Computed values

monoclinic HfO2 (space group P21/c), Zr on Hf's site next to interstitial Cu, charge 0, spin 1/2, about C1 symmetry, nucleus: Cu with 3 O at 1.95 to 2.19 Å, 1 Zr at 2.55 Å and 3 Hf at 2.63 to 2.74 Å, part of the defect, 2.55 Å from the atom with the most spin by hybrid DFT (HSE06) (remark: this charge is never the stable one) -> spin density integrated over the atom's Voronoi cell 0.242 electrons, Ns↑ − Ns↓ in the atom's PAW sphere 0.069 electrons, PAW-sphere p spin population of the atom 0.031 electrons, integrated d spin density inside the atomic PAW sphere 0.010 electrons
4H-CSi, beryllium at the silicon position, 4H polytype, charge 0, spin 1, on the hexagonal site of Si, about Cs symmetry, nucleus: C with 4 Si at 1.88 to 1.90 Å, 3.01 Å from the atom with the most spin, mean of 2 alike by r2SCAN on HSE06 geometries -> spin density integrated over the atom's Voronoi cell 0.051 electrons
diamond (C), hafnium on a lattice site, charge +1, spin 1/2, about Cs symmetry, nucleus: C with 4 C at 1.49 to 1.58 Å and 1 Hf at 2.54 Å, 1.49 Å from the atom with the most spin, mean of 2 alike by r2SCAN on HSE06 geometries -> spin density integrated over the atom's Voronoi cell 0.015 electrons
HfO4Zr (space group Pc), tungsten at the hafnium position adjacent to hydrogen in an interstitial position, polar orthorhombic phase, Hf and Zr in alternate (001) planes, charge 0, spin 1/2, about C1 symmetry, nucleus: Zr with 7 O at 2.04 to 2.26 Å, 3.49 Å from the atom with the most spin by PBEsol on HSE06 geometries -> spin density integrated over the atom's Voronoi cell 0.006 electrons